DFT results

compound & space group & case & functional & remark & result \\
\hline
nickel silicide (NiSi2) & - & [11-2]-oriented open step edge on the (111) face, fluorite structure, unreconstructed, terrace ending in a whole Si-Ni-Si layer, one layer high, from the vicinal (597) surface with terraces 13.3 Å wide, third lowest-energy edge termination in PBEsol at midway chemical potentials, whose least coordinated atom is Ni with 4 neighbours, with 1 fewer Si atom per period than the crystal and its terraces would have, mean over the Si atoms with 9 neighbours within 2.80 Å & PBEsol & - & outward displacement from the bulk position normal to the vicinal surface 0.03 Å; average change from bulk in the lengths of bonds to neighboring atoms -0.3 % \\
titanium silicide (TiSi2) & Cmcm & (010) surface plane, C49 structure, axes a < c < b, 20.3 Å slab, relaxed in the 1×1 cell, cut between atomic planes 1.57 Å apart, with Si outermost on both sides, for the outermost Si atom & r2SCAN & - & outward relaxation relative to the bulk-terminated position -0.15 Å; in-plane displacement from the bulk position 0.00 Å; Bader charge -0.73 e; shortest silicon-titanium distance 2.551 Å \\
CaO & Fm-3m & (110) surface, 15.2 Å slab, relaxed in the 1×1 cell, cut between atomic planes 1.69 Å apart, with Ca and O outermost on both sides, for the O atom 1.51 Å below the outermost atom & r2SCAN & - & outward relaxation relative to the bulk-terminated position 0.07 Å; in-plane displacement from the bulk position 0.00 Å; Bader charge -1.49 e; shortest oxygen-calcium distance 2.266 Å \\
platinum silicide (PtSi) & Pnma & (101) surface plane, MnP-type structure, axes b < a < c, 16.3 Å slab, relaxed in the 1×1 cell, cut between atomic planes 0.78 Å apart, with Si outermost on both sides, for the Si atom 0.28 Å below the outermost atom & r2SCAN & in r2SCAN the structure is unstable, or nearly so, even before it's strained & outward relaxation relative to the bulk-terminated position 0.11 Å; in-plane displacement from the bulk position 0.11 Å; Bader charge 0.86 e; shortest silicon-platinum distance 2.473 Å \\
Co & P6_3/mmc & alternating A- and B-type close-packed steps on the (0001) surface, unreconstructed, one layer high, from the vicinal (01-14) surface with terraces 4.2 Å wide, with two sorts of step in turn, for the Co atom with 10 neighbours within 2.92 Å & PBEsol & - & outward displacement from the bulk position normal to the vicinal surface 0.05 Å; average change from bulk in the lengths of bonds to neighboring atoms -0.3 %; centroid of the occupied d-projected DOS with respect to EF -2.10 eV; atomic moment μat 1.67 μB \\
Ti-Al compound TiAl & P4/mmm & (100) surface plane, L10 structure, 15.9 Å slab, relaxed in the 1×1 cell, cut between atomic planes 1.99 Å apart, with Ti and Al outermost on both sides, for the Ti atom 0.02 Å below the outermost atom & r2SCAN & r2SCAN probably overstates the clean faces' magnetism & outward relaxation relative to the bulk-terminated position -0.04 Å; in-plane displacement from the bulk position 0.00 Å; Bader charge 0.76 e; minimum Ti-Ti distance 2.763 Å; atomic moment μat 0.73 μB \\
tantalum nitride (TaN) & P-62m & (10-10) surface plane, ε-phase structure, 18.0 Å slab, relaxed in the 1×1 cell, cut between atomic planes 1.50 Å apart, with Ta and N outermost on one side and Ta on the other, on the side cut with Ta outermost, for the N atom 0.12 Å below the outermost atom & r2SCAN & r2SCAN probably overstates the clean faces' magnetism; may depend on the slab's thickness & outward relaxation relative to the bulk-terminated position -0.02 Å; in-plane displacement from the bulk position 0.01 Å; Bader charge -1.58 e; shortest nitrogen-tantalum distance 2.069 Å; atomic moment μat 0.03 μB \\
BN & F-43m & (111) surface, 18.8 Å slab, relaxed in the 1×1 cell, cut between atomic planes 1.56 Å apart, with B outermost on one side and N on the other, on the side cut with N outermost, for the B atom 0.01 Å below the outermost atom & r2SCAN & may depend on the slab's thickness; the slab has begun to turn into another phase & outward relaxation relative to the bulk-terminated position 1.38 Å; in-plane displacement from the bulk position 0.00 Å; Bader charge 2.26 e; shortest boron-nitrogen distance 1.474 Å; atomic moment μat 0.00 μB \\
Zr (0001) surface & P6_3/mmc & 15.5 Å slab, relaxed in the 1×1 cell, cut between atomic planes 2.58 Å apart, for the outermost Zr atom & r2SCAN & r2SCAN probably overstates the clean faces' magnetism & outward relaxation relative to the bulk-terminated position -0.07 Å; in-plane displacement from the bulk position 0.00 Å; minimum Zr-Zr distance 3.081 Å; atomic moment μat 0.35 μB \\
aluminum nitride (AlN) & P6_3mc & (10-11) surface plane, wurtzite structure, 18.9 Å slab, relaxed in the 1×1 cell, cut between atomic planes 0.39 Å apart, with Al outermost on both sides, on one of the slab's two faces, for the N atom 0.73 Å below the outermost atom & r2SCAN & may depend on the slab's thickness & outward relaxation relative to the bulk-terminated position 0.01 Å; in-plane displacement from the bulk position 0.18 Å; Bader charge -2.43 e; shortest nitrogen-aluminum distance 1.863 Å; atomic moment μat 0.08 μB \\
tin oxide (SnO2) & P4_2/mnm & (100) surface plane, rutile-type structure, 19.0 Å slab, relaxed in the 1×1 cell, cut between atomic planes 0.53 Å apart, with O outermost on both sides, for the outermost O atom & r2SCAN & - & outward relaxation relative to the bulk-terminated position 0.13 Å; in-plane displacement from the bulk position 0.26 Å; Bader charge -1.16 e; shortest oxygen-tin distance 1.999 Å \\